Computed values

| compound | symmetry | method | smallest principal plasma frequency [eV] | max. eigenvalue of the ωp tensor [eV] | plasma frequency ωp along a [eV] | intraband plasma frequency for b-axis polarisation [eV] | plasma frequency for light polarized along c [eV] | rms Fermi velocity [10⁵ m/s] |
|---|---|---|---|---|---|---|---|---|
| ScPtIn | P-62m | r²SCAN+rVV10 | 3.12 | 4.70 | 3.12 | 3.12 | 4.70 | 3.63 |
| Hf2N3Y | P-3m1 | r2SCAN meta-GGA | 6.70 | 6.79 | 6.70 | 6.70 | 6.79 | 9.31 |